First-principles data

Compound & Symmetry & Case & Method & Result \\
\hline
Ba2MgAsP & C2/m & - & r2SCAN meta-GGA & K0 42 GPa \\
InAsTe3 & Cm & - & r2SCAN+rVV10 & volume per atom 29.8 A^3/atom \\
Ti3Sn7O20 & Cmmm & - & r2SCAN meta-GGA & mean surface energy of the equilibrium morphology 1.26 J/m2; relative area of the most exposed facet family in the Wulff construction 32 %; Wulff shape flatness 1.003; degree of elongation of the equilibrium particle shape 1.4; formation energy of a 5 nm nanoparticle -2.163 eV atom⁻¹ \\
Tl3ZnCl5 & I4/mcm & - & HSEsol & volume per atom 27.4 A^3/atom \\
(10-12) Ba3As2P surface & P-62m & - & the study of adsorption in HSE06+D4 (starting from r2SCAN+rVV10's structures) & energy of adsorption of oxygen from D4-corrected HSE06 -0.77 eV \\
K2Ga4O7 & P-31m & - & an optimally tuned hybrid (PBE-based) & tuned percentage of short-range HF exchange 28.9 %; spread of the WF selected for tuning 1.10 Å² \\
PrTa2N4 & Cmcm & - & r2SCAN meta-GGA & volume per atom 12.3 A^3/atom \\
CaNi5Si3 & Pnma & - & r2SCAN meta-GGA & volume per atom 12.8 A^3/atom \\
Sc2BiS & R-3m & - & r2SCAN+rVV10 & degree of elongation of the equilibrium particle shape 1.05; Wulff shape flatness 1; relative area of the most exposed facet family in the Wulff construction 100 %; mean surface energy of the equilibrium morphology 0.624 J/m2; formation energy of a 5 nm nanoparticle -1.300 eV atom⁻¹ \\
SrCa2F6 & I4/mmm & - & r2SCAN meta-GGA & ΔEf -4.23 eV atom⁻¹ \\
CdGa4Sb4S & R3m & (11-20) surface & r2SCAN+rVV10 & CBM depth below vacuum (semi-local functional) 4.13 eV; IE (semilocal DFT) 4.63 eV \\
(10-1) niobium triselenide surface & P21/m & - & r2SCAN+rVV10 & specific surface energy 0.15 J/m2 \\
walstromite (BaCa2Si3O9) & - & elements: Ba and Ca & r2SCAN meta-GGA & formation energy E_f of the most favorable Ba–Ca swap defect 0.91 eV \\
RbIr2Sb2 & I4/mmm & - & r2SCAN+rVV10 & net spin moment 0.00 Bohr magnetons per atom \\
(120) Hg8Cd7TiO16 surface & C2/m & - & r2SCAN meta-GGA & ionization potential 4.57 eV \\
tetragonal barium gadolinium tantalate & - & - & r2SCAN meta-GGA & ΔEf -3.43 eV atom⁻¹ \\